SiCl4 (I-43m), at 1 GPa by rVV10 → average volume per atom 28.5 Å³ per atom
Ga3 Ir4 Zn1 (#123) by PET-MAD-S 1.6 (machine-learned potential) → average volume per atom 13.7 Å³ per atom